DFT results

* Ga3Sc2La (#123), under biaxial strain of -1.6% in the (001) plane: WC theoretical band gap E_g 0.00 eV
* AuAgLa2 (#160): HSE06 lowest ω_opt(Γ) (< 0 if imaginary) 49.45 1/cm
* VNb8 (#139): r²SCAN cell length a 9.821 Å, c-axis lattice parameter 3.269 Å, ρ_calc 8.363 g/cm3, average nearest-neighbor distance 2.795 Å
* In2YMgO (#123): r²SCAN V/N 21.9 A^3/atom
* Ir2CaO6 (#162): rSCAN (remark: doubtful: it includes the strain energy of another functional's geometry) enthalpy of formation -1.40 eV/atom
* HfTiCrN3 (#44): BEEF-vdW magnetic moment per atom 0.35 μB per atom
* K2Na2OSe (P4mm), +1.6% biaxial strain in the (100) plane, other dimensions held: PBEsol ΔE vs. the undeformed cell 2.335 meV per atom, average in-plane stress (σ_xx + σ_yy)/2 (tensile > 0) 1.008 GPa
* YbRb2Cl4 (#139): PBEsol bulk modulus 21 GPa
* Cs4SeS5 (Cm): r²SCAN+D4 orientationally averaged effective hole mass (harmonic average) 3.479 m₀
* SrAl2Se4 (I422): r²SCAN lowest ω_opt(Γ) (< 0 if imaginary) 48.88 1/cm, κ_l,avg (300 K) 2.201 W/(m K), lattice thermal conductivity κ_⊥ (normal to c) at 300 K 1.163 W/(m K), κ_ph ∥ c at 300 K 4.279 W/(m K), mean κ_lat of the monoisotopic crystal at T = 300 K 2.237 W/(m K)
* AgRuZrMg (#99): PBEsol N(E) within ~0.2 eV of E_F 0.550 states/eV per atom, avg. Fermi velocity v_F 4.125 10⁵ m/s, Voigt–Reuss–Hill shear modulus 44.63 GPa, VRH-averaged elastic modulus E 117.3 GPa, elastic stiffness coefficient c11 180.5 GPa, elastic stiffness coefficient c12 79.43 GPa
* Zr6N (#162): PET-MAD-S 1.6 (machine-learned potential) Voigt–Reuss–Hill shear modulus 54.93 GPa, VRH-averaged elastic modulus E 139.1 GPa, elastic stiffness coefficient c11 175.3 GPa, elastic stiffness coefficient c12 63.97 GPa, elastic stiffness coefficient c13 55.44 GPa, elastic stiffness coefficient c33 191.8 GPa
* H4SnNCl3 (#146), P = 4.5 GPa: r²SCAN+D3(BJ) (remark: without LO-TO splitting) highest-frequency Γ mode without LO–TO splitting 3422 1/cm
* Zn3CdSe3Te (#8), +3% [001] uniaxial strain: Stillinger-Weber (force field) lowest ω_opt(Γ) (< 0 if imaginary) 68.22 1/cm
* YZr2Pt2Rh (I4mm): PET-MAD-S 1.6 (machine-learned potential) (remark: doubtful: the cell and its end members may not have kept one structure) YZr2Rh3–YZr2Pt3 mixing energy (P4/mmm endmembers as reference) -6.086 meV per atom
* ZnMg3CdS2Te3 (#8), -2.4% biaxial (001) strain at constant perpendicular cell length: r²SCAN (remark: without LO-TO splitting) highest-frequency Γ mode without LO–TO splitting 370 1/cm